Simulation summary

| crystal | system | functional | remark | result |
|---|---|---|---|---|
| vitreous InGaZnO$_{4}$ | reaction Ga-O + CH3OH → Ga-OCH3 + H-O of one molecule with one Ga-O bond, at a 1.86 Å Ga–O bond taken as representative, attacked Ga coordinated to 5 O, leaving O to 2 Ga, 1 In and 1 Zn at angles of 91°, 100° and 158° to the bond | r2SCAN+rVV10 | a learned potential made the glass; other bonds change too; includes a lasting rearrangement of the glass | ZPE correction to the energy of the reactant complex (relative to the isolated molecule and pristine glass) 0.09 eV |
| B/P co-doped amorphous silica (3 B and 2 P per 14 Si, Si$_{28}$B$_{6}$P$_{4}$O$_{75}$ supercell) | reaction Si-O + H2S → Si-SH + H-O of one molecule with one Si-O bond, for one 1.62 Å Si–O bond chosen for its low-energy transition state, attacked Si coordinated by 4 O, leaving O by 2 Si, Si–O–Si angle 144° | r2SCAN+rVV10 | the glass is a bond-switching model | ZPE correction to the energy of the reactant complex (relative to the isolated molecule and pristine glass) 0.06 eV; ZPE correction to the barrier measured from the separated reactants (free gas and empty glass) -0.01 eV; ΔE$_{ZPE}$ for the reaction (starting from the free gas and the empty glass) 0.13 eV |